Br4PtRb2 (space group I4/mmm) | r²SCAN+rVV10 | energy spacing of the two uppermost valence bands 0.00 eV
C14H16N2S4 (space group C2/c) | r²SCAN+rVV10 | energy spacing of the two uppermost valence bands 0.00 eV
BiCa2IrO8 (space group Cmmm) | r2SCAN meta-GGA | energy spacing of the two uppermost valence bands 0.35 eV
TlPbPS4 (space group Pnma) | r²SCAN+rVV10 | energy spacing of the two uppermost valence bands 0.00 eV
Cl2Na2Nb2O5 (space group I4/mmm) | r2SCAN meta-GGA | energy spacing of the two uppermost valence bands 0.00 eV
Hf2ZrNi4Bi2Sb2 (space group I-42m) | r2SCAN meta-GGA | energy spacing of the two uppermost valence bands 0.03 eV
Na2PdSnF8 (space group P-1) | r2SCAN meta-GGA | energy spacing of the two uppermost valence bands 0.01 eV
SmErNCl3 (space group C2/m) | r²SCAN+rVV10 | energy spacing of the two uppermost valence bands 0.56 eV
C21H21ClSn (space group R3) | r²SCAN+rVV10 | energy spacing of the two uppermost valence bands 0.00 eV
LiBeN2H5F4 (lithium hydrazinium fluoroberyllate) (space group Pna21) | r2SCAN meta-GGA | energy spacing of the two uppermost valence bands 0.00 eV
Br6In2LaRb (space group R3) | r²SCAN+rVV10 | energy spacing of the two uppermost valence bands 0.28 eV
C10H9NO2Se (space group P-1) | r²SCAN+rVV10 | energy spacing of the two uppermost valence bands 0.24 eV
Br2CuGaI2 (space group P1) | r²SCAN+rVV10 | energy spacing of the two uppermost valence bands 0.01 eV
BaIn2P2 (space group P63/mmc) | r²SCAN+rVV10 | energy spacing of the two uppermost valence bands 1.05 eV
Br8KScSn2 (space group P2/m) | r²SCAN+rVV10 | energy spacing of the two uppermost valence bands 0.09 eV
AcBrHI (space group R3m) | r²SCAN+rVV10 | energy spacing of the two uppermost valence bands 0.08 eV
InO6RhTe (space group P-31c) | r2SCAN meta-GGA | energy spacing of the two uppermost valence bands 0.00 eV
HgP2 (space group R3m) | r²SCAN+rVV10 | energy spacing of the two uppermost valence bands 1.92 eV
AuCl2Cs3 (space group Immm) | r²SCAN+rVV10 | energy spacing of the two uppermost valence bands 1.13 eV
AuClCsRb (space group R3m) | r²SCAN+rVV10 | energy spacing of the two uppermost valence bands 0.96 eV
Ag2BaS3SeSi (space group Cm) | r2SCAN meta-GGA | energy spacing of the two uppermost valence bands 1.23 eV
Al2Br8InRb (space group R-3) | r²SCAN+rVV10 | energy spacing of the two uppermost valence bands 0.76 eV
Ruddlesden-Popper HfO4Sr2 (space group I4/mmm) | r2SCAN meta-GGA | energy spacing of the two uppermost valence bands 0.10 eV
AuGaSe2 (space group Cc) | r²SCAN+rVV10 | energy spacing of the two uppermost valence bands 0.99 eV
AlSSi (space group R-3m) | r²SCAN+rVV10 | energy spacing of the two uppermost valence bands 0.00 eV
Cl6CsGeY (space group P312) | r²SCAN+rVV10 | energy spacing of the two uppermost valence bands 1.34 eV
Cs3Pr2YSe6 (space group C2/m) | r²SCAN+rVV10 | energy spacing of the two uppermost valence bands 0.00 eV
CaCdLi2Sb2 (space group Pmc21) | r2SCAN meta-GGA | energy spacing of the two uppermost valence bands 0.02 eV
CrO3 (chromium trioxide) (space group Pnma) | r²SCAN+rVV10 | energy spacing of the two uppermost valence bands 0.00 eV
CaCsF6Rh (space group Imma) | r2SCAN meta-GGA | energy spacing of the two uppermost valence bands 0.06 eV
Cl5PrRb2 (space group Pnma) | r²SCAN+rVV10 | energy spacing of the two uppermost valence bands 0.00 eV
Ba2Cu3VS6 (space group C2/c) | r2SCAN meta-GGA | energy spacing of the two uppermost valence bands 0.04 eV